Computed values

triclinic Ta₃WS₆Te₂ in P1, #1, neutral sulfur vacancy (V_{S}) (site 4 of 6), 24-atom supercell by MS-PBEl → average DOS within approximately ±0.4 eV of the Fermi level 0.488 states/eV per atom
hexagonal Ti₄SnSiN₂ in P-6m2, #187, arsenic incorporated on the nitrogen sublattice (As_{N}), on 1 of 8 sublattice sites by vdW-DF3-opt1 → average DOS within approximately ±0.4 eV of the Fermi level 0.623 states/eV per atom